Simulation summary

Si0.5Ge0.5(100)(2×1) with one H per dimer atom, etch step (*Si)2(*SiH)GeF + HF(g) → (*Si)2GeF2 + *SiH2 (HF breaking the Ge-Si dimer bond), at a site where one Ge atom starts bonded to F at 1.76, Si at 2.40, Si at 2.41, Si at 2.45 Å, 1.22 nm² cell / r2SCAN+rVV10 (remark: one random arrangement of the alloy) / Ge-F distance at the transition state (a bond that the reaction forms): 2.15 Å / Si-H distance at the transition state (a bond that the reaction forms): 2.05 Å / F-H distance at the transition state (a bond that the reaction breaks): 1.02 Å / Ge-Si distance at the transition state (a bond that the reaction breaks): 3.12 Å / lower bound on the transition state's imaginary frequency: 235 cm-1
single Pd adatom on free-standing pristine monolayer h-BN under 6% biaxial tensile strain / HSE06+rVV10 on r2SCAN+rVV10 geometries (remark: the same calculation in r2SCAN+rVV10 missed its lab check) / binding energy (at its deepest site, against the free atom, positive if bound): 1.28 eV / energy relative to the free atom (at the transition state for passing through): 2.75 eV
rutile GeO2 (P42/mnm), N(O) defect / HSE06 (remark: the host's gap may be too narrow; not checked against measurements) / transition level above valence band (0/-1): 2.22 eV / transition level below conduction band (0/-1): 1.59 eV
InGaZnO4 (amorphous), Ga atom (with a share of the trapped electrons; neighbours O at 1.91 and 1.98 Å; nearest metal Zn at 2.57 Å; 2.39 Å from the defect) at an O vacancy holding one H (charge -1; as H on metal; the missing O was bonded to 3 In and 1 Ga; nearest metals In at 2.1 Å, In at 2.3 Å, Ga at 2.4 Å, In at 2.6 Å and Ga at 3.7 Å) / HSE06 ΔSCF on r2SCAN geometries (remark: not checked against measurements; a learned potential made the glass; metals trap two of the electrons, and in HSE06 such forms are almost never as stable as charge +1; without the cell's charged background, about 0.2 eV higher per unit of positive charge) / core-level Ga 2p binding-energy shift (relative to its element's mean in the defect-free film): -0.05 eV
surface reaction WOCl4_ads + Si_ads → WOCl3_ads + SiCl_ads on Si-terminated tetragonal WSi2(112) / rev-vdW-DF2 (remark: this method puts whole depositions too far uphill; the surface itself rearranges) / reaction energy (each species adsorbed separately): -0.62 eV
yttrium-doped TiO2 anatase (2 Y in place of titanium and 1 vacant oxygen site in 12 formula units), lowest arrangement found, stress-free, space group P1, the ideal anatase cell's axes a ≤ b, single domain at 0 K and fixed strain / LDA (remark: the same calculation in r2SCAN+rVV10 missed its lab check; the cell is polar, so this may be a frozen ferroelectric's response) / lowest principal static permittivity: 20.9 / middle principal static permittivity: 35.5 / highest principal static permittivity: 45.6
Mo(110)-(2×1) with 0.5 ML of O in threefold hollow sites, surface Mo atom (bonded to O, H and 10 Mo; 1.2 Å below the adsorbate-free surface's top heavy atom; one of 2 alike) beside reacted SiH3(NiPr2) (split into C6H16NSi (on O) and H (on Mo)), coverage 0.89 per nm² / r2SCAN on r2SCAN+rVV10 geometries (remark: other products may be lower) / Bader charge of Mo (ground state): 0.46 e / Bader charge of Mo (with the core hole, counting its charge): 0.02 e
bare Si(100) p(2×2) surface with tilted dimers, S atom (in SH; bonded to H, and to Si of the surface) of reacted H2S (split into SH (on Si) and H (on Si)), coverage 0.85 per nm² / PBEsol ΔSCF on r2SCAN+rVV10 geometries (remark: its lab check passed, but had no case like this; other products may be lower) / core-level S 2p3/2 binding energy (from the vacuum level of the adsorbate-free surface, calibrated to one measured line): 167.14 eV
Zr5Rh2In4 (Pbam), r2SCAN structure, axes c < a < b / LAK / mean Fermi velocity: 4.96 ×10⁵ m/s
Al on N's site in a stack of amorphous HfO2 and amorphous SiO2 between TiN(001) electrodes with 1.7 more O per nm², 2.3 Å from the electrode's outer plane at interface 1 (with the amorphous HfO2), at a site bonded to 5 Ti, 8.6×10¹³ per cm² / HSE06 (remark: one site in one model; the defect moves or rebonds away from this site; includes another atom's leaving its site) / Bader charge of the Al atom: 2.50 e
H3PO4-induced splitting of Ti(OH)3-OTi(OH)3 (TiO2 model cluster) at its Ti–O bond under aqueous conditions, 3 further explicit waters, etchant at 1 mol/L, a path on which the metal first binds the new group / LC-ωPBE-D3(BJ)/SMD//B3LYP-D4 (remark: this method missed its lab check; in ωB97M-V/SMD it lies below a neighboring minimum, so is no barrier from that side; includes the metal's uptake of water; the metal may hold too few waters; forms with a further bridge, which can be much lower, were left out) / Gibbs energy of the fourth transition state relative to the separated reactants (Ti-O breaks, 25 °C): 6.1 kJ/mol
the gas-phase oxidative addition PtCl2(CO) + H2O → PtH(OH)Cl2(CO) / r2SCAN-D4//ωB97X-D3(BJ) (remark: the same calculation in ωB97M-V missed its lab check on transition metals' reaction enthalpies) / reaction enthalpy at 298 K: 28.6 kJ/mol
gaseous AlCl3, name: aluminium trichloride / binary-encounter-Bethe (BEB) theory on Hartree-Fock orbitals with an ωB97M-V threshold (remark: not checked against measurements) / total electron-impact ionization cross section at 100 eV: 10.8 Å² / total electron-impact ionization cross section at 200 eV: 8.34 Å² / total electron-impact ionization cross section at 500 eV: 4.75 Å² / total electron-impact ionization cross section at 1000 eV: 2.84 Å²
W (Im-3m), Co(W) defect / PBEsol + defect scattering theory (remark: spin-orbit coupling would change it) / residual resistivity in the dilute limit: 6.03 μΩ cm per at.%
crystalline Si3Ge (P-4m2) with 7.5×10²⁰ cm⁻³ of Al impurities at 2.08% Si-site occupancy, ordered alloy, periodic array of neutral dopants, site beside 2 Si and 2 Ge, at the undoped r2SCAN lattice, site symmetry mm2, no spin-orbit coupling / LAK on r2SCAN geometries (remark: the same calculation in HSE06 missed its lab check; another form is close in energy, and other methods may prefer it) / optical effective mass (undoped host with as many holes in rigid bands): 0.359 m_e / unscreened plasma energy (undoped host with as many holes in rigid bands): 1.70 eV
near-interface C dangling bond with three Si neighbours in SiO2 on the polar 4H-SiC surfaces, 0.8 Å into the 4H-SiC from interface 2, the C face, (000-1), of 4H-SiC against SiO2, total charge 0, reaction: C• + H2O → C-OH + H / RPBE (remark: one path at one site in one model; the released atom ends up bonded, not free; an end point may not be fully relaxed; the path dips below its start; not checked against measurements) / energy of the initial state relative to the neutral dangling bond alone and H2O in the gas: 0.24 eV